First-principles data

PtNbGe (No. 62) by PBEsol -> smallest principal plasma frequency 2.39 eV, free-carrier plasma frequency along the direction where it is highest 2.65 eV, root mean square Fermi velocity 2.48 10⁵ m/s, ρλ 21.1 10⁻¹⁶ Ω m², best-axis ρλ product 19.9 10⁻¹⁶ Ω m², worst-axis ρλ product 22.1 10⁻¹⁶ Ω m²
D022 Al₃V (No. 139) by PBE -> smallest principal plasma frequency 1.14 eV, free-carrier plasma frequency along the direction where it is highest 1.39 eV, root mean square Fermi velocity 1.86 10⁵ m/s, ρλ 73.7 10⁻¹⁶ Ω m², best-axis ρλ product 56.9 10⁻¹⁶ Ω m², worst-axis ρλ product 86.4 10⁻¹⁶ Ω m²
Ag₂Th (No. 191) by r2SCAN -> smallest principal plasma frequency 3.95 eV, free-carrier plasma frequency along the direction where it is highest 4.11 eV, root mean square Fermi velocity 5.51 10⁵ m/s, ρλ 18.0 10⁻¹⁶ Ω m², best-axis ρλ product 17.8 10⁻¹⁶ Ω m², worst-axis ρλ product 18.2 10⁻¹⁶ Ω m²
InAuY (No. 189) by r2SCAN -> smallest principal plasma frequency 1.73 eV, free-carrier plasma frequency along the direction where it is highest 5.29 eV, root mean square Fermi velocity 5.59 10⁵ m/s, ρλ 25.5 10⁻¹⁶ Ω m², best-axis ρλ product 10.9 10⁻¹⁶ Ω m², worst-axis ρλ product 76.5 10⁻¹⁶ Ω m²
NiAs-type ScTe (P63/mmc) by r2SCAN+rVV10 -> smallest principal plasma frequency 2.76 eV, free-carrier plasma frequency along the direction where it is highest 3.96 eV, root mean square Fermi velocity 3.83 10⁵ m/s, ρλ 19.1 10⁻¹⁶ Ω m², best-axis ρλ product 12.4 10⁻¹⁶ Ω m², worst-axis ρλ product 26.2 10⁻¹⁶ Ω m²
TlNbZrC (No. 187) by r2SCAN -> smallest principal plasma frequency 2.30 eV, free-carrier plasma frequency along the direction where it is highest 3.06 eV, root mean square Fermi velocity 4.10 10⁵ m/s, ρλ 27.9 10⁻¹⁶ Ω m², best-axis ρλ product 23.9 10⁻¹⁶ Ω m², worst-axis ρλ product 42.1 10⁻¹⁶ Ω m²
Ag₃Pt (No. 221) by r2SCAN -> smallest principal plasma frequency 7.18 eV, free-carrier plasma frequency along the direction where it is highest 7.18 eV, root mean square Fermi velocity 10.34 10⁵ m/s, ρλ 10.6 10⁻¹⁶ Ω m², best-axis ρλ product 10.6 10⁻¹⁶ Ω m², worst-axis ρλ product 10.6 10⁻¹⁶ Ω m²